α-aluminum oxide, C_Al-Y_Al complex, charge 0, spin 1/2, about C1 symmetry, nucleus: O with 1 C at 1.39 Å and 3 Al at 1.99 to 2.20 Å, 1.39 Å from the atom with the most spin
functional: DD-PBE0 on HSE06 geometries
isotropic ¹⁷O HFCC: -16.8 MHz
anisotropic ¹⁷O hyperfine coupling constant b (A∥ = a + 2b): -13.9 MHz
nuclear quadrupole coupling constant of ¹⁷O: -9.16 MHz
site spin magnetisation (Voronoi-cell integration): 0.067 electrons

monoclinic HfO2 (P21/c), In on Hf's site next to La on Hf's site, charge -1, spin 1/2, about C1 symmetry, nucleus: O with 1 Hf at 2.06 Å, 1 In at 2.08 Å, 1 O at 2.12 Å and 1 La at 2.35 Å, 2.12 Å from the atom with the most spin
functional: PBEsol on HSE06 geometries
remark: this charge is never the stable one
isotropic ¹⁷O HFCC: -41.2 MHz
anisotropic ¹⁷O hyperfine coupling constant b (A∥ = a + 2b): -66.0 MHz
nuclear quadrupole coupling constant of ¹⁷O: -5.79 MHz
site spin magnetisation (Voronoi-cell integration): 0.415 electrons

monoclinic ZrO2 (P21/c), Ga on Zr's site next to Nb on Zr's site, charge +1, spin 1/2, about C1 symmetry, nucleus: O with 1 Ga at 1.91 Å and 2 Zr at 2.04 to 2.15 Å, 2.74 Å from the atom with the most spin
functional: r2SCAN on HSE06 geometries
remark: a lower, rearranged state exists; in a test radical the isotropic part was over 25% off the all-electron value
isotropic ¹⁷O HFCC: -6.25 MHz
anisotropic ¹⁷O hyperfine coupling constant b (A∥ = a + 2b): -6.38 MHz